r2SCAN run on 1:2 ordered perovskite barium calcium tantalate, +1.5% shear strain between [1-100] and [11-20] finished: mean nearest-neighbor separation = 2.176 Å, minimum distance from Ca to its nearest neighbors = 2.256 Å, longest Ca bond length in the first coordination shell = 2.282 Å